C49-TiSi$_2$, Cd replacing Si (12-fold site), 1/20 substitution by DFT-LDA (remark: doubtful: it includes the strain energy of another functional's geometry) => ΔE$_{sub}$ 1.54 eV
YB$_6$ (Pm$\bar{3}$m), Er replacing Y, 1/4 substitution by MACE-MPA-0 (machine-learned potential) => ΔE$_{sub}$ 0.25 eV
tetradymite-type Sb$_2$SeTe$_2$, Ga replacing Sb, 1/14 substitution by r2SCAN+rVV10 (remark: doubtful: it includes the strain energy of another functional's geometry) => ΔE$_{sub}$ -0.17 eV
H$_6$AlO$_4$I (C2/c), Sn replacing Al, 1/4 substitution by r2SCAN+D3(BJ) => ΔE$_{sub}$ 6.10 eV
B20 PtAl (P213), Mg substituting for Al, 1 in 16 by r2SCAN meta-GGA => ΔE$_{sub}$ 0.78 eV
LaRh$_2$Cu$_4$ (I4/mmm), Zr replacing La, 1/4 substitution by DFT (PBEsol) => ΔE$_{sub}$ 0.45 eV
SrPtCu$_4$ (P$\bar{6}$m2), Ca replacing Sr, 1/6 substitution by DFT (PBEsol) => ΔE$_{sub}$ -0.33 eV
Sc$_2$S$_3$ (Fddd), In replacing Sc (site 2 of 2), 1/16 substitution by rev-vdW-DF2 (remark: doubtful: it includes the strain energy of another functional's geometry) => ΔE$_{sub}$ 4.08 eV
Ba2WInO6 (Fm-3m), Ca substituting for Ba, 1 in 8 by SG4 (remark: doubtful: it includes the strain energy of another functional's geometry) => ΔE$_{sub}$ 0.93 eV
six-layer hexagonal BaRuO$_3$, P replacing O (site 2 of 2), 1/18 substitution by SevenNet-0 (machine-learned potential) => ΔE$_{sub}$ 3.85 eV
La$_2$CoAl$_8$ (Cmmm), Ga replacing Al (site 3 of 3), 1/24 substitution by DFT (PBEsol) => ΔE$_{sub}$ -0.05 eV
V$_2$Ir$_9$Zn (P4/mmm), Ti replacing vanadium, 1/8 substitution by HSE06 hybrid DFT => ΔE$_{sub}$ -0.89 eV
RhCo$_7$ (P$\bar{6}$m2), Al replacing Co (site 1 of 3), 1/21 substitution by optB88-vdW (remark: doubtful: it includes the strain energy of another functional's geometry) => ΔE$_{sub}$ -1.01 eV
Pb$_2$AlTaO$_6$ (R$\bar{3}$), Ge replacing Al, 1/4 substitution by vdW-DF-cx (remark: doubtful: it includes the strain energy of another functional's geometry) => ΔE$_{sub}$ 5.67 eV
SrCu$_2$O$_3$ (Pmmn), H replacing O (6-fold site), 1/24 substitution by DFT (PBEsol) => ΔE$_{sub}$ 2.53 eV
Mg2YPd (Cmcm), Au substituting for Pd, 1 in 6 by PET-MAD-S 1.6 (machine-learned potential) => ΔE$_{sub}$ -0.05 eV
IrN$_2$ (P2$_1$/c), Te replacing Ir, 1/16 substitution by mBEEF (remark: doubtful: it includes the strain energy of another functional's geometry) => ΔE$_{sub}$ 3.20 eV
Cd$_2$Zn$_2$SSe$_3$ (Amm2), Te replacing Se (site 2 of 2), 1/12 substitution by DFT-LDA (remark: doubtful: it includes the strain energy of another functional's geometry) => ΔE$_{sub}$ 0.59 eV
BaZn$_5$ (Cmcm), Cd replacing Zn (site 2 of 3), 1/20 substitution by MS-PBEl (remark: doubtful: it includes the strain energy of another functional's geometry) => ΔE$_{sub}$ 0.23 eV
CaGe2O5 (Pbam), Fe substituting for Ge (6-fold site), 1 in 8 by DFT-LDA (remark: doubtful: it includes the strain energy of another functional's geometry) => ΔE$_{sub}$ 1.93 eV
Pt$_4$SSe$_5$Te$_2$ (P3m1), P replacing Se (site 1 of 5), 1/15 substitution by rVV10 => ΔE$_{sub}$ 0.25 eV
MoP2 (Cmc21), Lu substituting for Mo, 1 in 12 by HSE06 hybrid DFT (remark: doubtful: it includes the strain energy of another functional's geometry) => ΔE$_{sub}$ 0.98 eV
Hf$_2$V$_2$C$_3$ (C2/m), Y replacing Hf, 1/10 substitution by DFT (PBEsol) => ΔE$_{sub}$ 1.41 eV
Zn2Si2PAs3 (C2), S substituting for P, 1 in 4 by HSE06 hybrid DFT => ΔE$_{sub}$ 0.99 eV
W$_2$MoS$_4$Se$_2$ (P$\bar{6}$m2), vanadium replacing Mo, 1/4 substitution by rVV10 => ΔE$_{sub}$ 0.11 eV
HfV$_3$Al$_2$C$_2$ (P3m1), Ti replacing vanadium (site 3 of 3), 1/12 substitution by HSE06 hybrid DFT => ΔE$_{sub}$ -0.40 eV
Pt$_2$Al$_3$ (P$\bar{3}$m1), vanadium replacing Pt, 1/18 substitution by DFT-LDA (remark: doubtful: it includes the strain energy of another functional's geometry) => ΔE$_{sub}$ 3.95 eV
AgAlSe2 (P-4m2), Cd substituting for Ag, 1 in 8 by DFT-LDA (remark: doubtful: it includes the strain energy of another functional's geometry) => ΔE$_{sub}$ 0.52 eV
Mg$_3$Nb$_6$O$_{11}$ (P$\bar{3}$m1), Ba replacing Mg (6-fold site), 1/6 substitution by r2SCAN+D3(BJ)-ATM => ΔE$_{sub}$ 2.98 eV
SrV$_3$O$_7$ (Pmmn), Bi replacing vanadium (9-fold site), 1/12 substitution by r2SCAN meta-GGA (remark: doubtful: the cell's symmetry or starting geometry may have kept it from a lower structure) => ΔE$_{sub}$ 5.17 eV
MgZr$_4$InC$_2$ (P$\bar{6}$m2), Sn replacing In, 1/4 substitution by DFT (PBEsol) => ΔE$_{sub}$ -0.59 eV
SnSeTe, Fe replacing Sn in a sheet, 1/8 substitution by r2SCAN+rVV10 => ΔE$_{sub}$ 1.08 eV